DFT results

Sr4As [Pm-3m] by GGA-PBEsol => average volume per atom 45.4 A^3/atom
SrPtGe₃ [Fmm2] by r2SCAN+SOC => average volume per atom 20.6 A^3/atom
MgCdSn2As4 [I-4] by GGA-PBEsol => Hill-averaged shear modulus GH 22.33 GPa, VRH Young's modulus 58.69 GPa, second-order elastic constant C11 71.94 GPa, second-order elastic constant C12 43.24 GPa, second-order elastic constant C13 43.13 GPa, second-order elastic constant C33 70.53 GPa
Al₂C [P3̄m1] by r2SCAN+rVV10 => average volume per atom 12.2 A^3/atom
RuIr₇ [Fm3̄m] by PET-OMat-S (machine-learned potential) => longitudinal wave speed cL in a polycrystal 5.441 km/s, transverse acoustic velocity vT in polycrystalline form 3.217 km/s, θD from the mean sound velocity 436.1 K
SrMg₂Cu [R3m], same cell size and shape as SrMg₂Pt by WC => calculated E_gap 0.00 eV
InGaBAs₃ [Cm] by PET-MAD-S 1.6 (machine-learned potential) => bulk modulus K 75 GPa
Na₂CaHfTe₄ [P2/m], (001)-plane biaxial strain: -1.6% by WC (remark: doubtful: the gap is so narrow that the bands may be crossed or inverted) => calculated E_gap 0.10 eV
Ba₄Zn [I4/mmm] by AM05 => average volume per atom 41.8 A^3/atom
ordered CaAs₀.₂₅P₂.₇₅ [P1], (100)-plane biaxial strain: -1% by r²SCAN => E(ε) − E(0) 1.072 meV per atom, half-trace of the in-plane stress tensor (compression negative) -0.768 GPa
CaLa2Zn [P4/mmm] by MS-PBEl => enthalpy of formation -0.13 eV per atom
KLi3TiS4 [P-43m] by PBEsol+DMFT => largest long-lived d-shell local moment in the paramagnetic state 0.000 μ_B, max. d-shell μ_inst 1.495 μ_B